## Sb replacing Si at a Si dangling bond with two C and one N back bonds near the 4H-SiC(11$\bar{2}$0)/nitrided SiO$_2$ interface, d = 0.7 Å into 4H-SiC from interface 2
HISS results
remark: one site in one model; one charge is only metastable; the same calculation in HSE06 missed its lab check
E(0/-1) − E$_V$ in terms of the 4H-SiC valence band edge: 4.42 eV
E(-1/-2) − E$_V$ in terms of the 4H-SiC valence band edge: 4.47 eV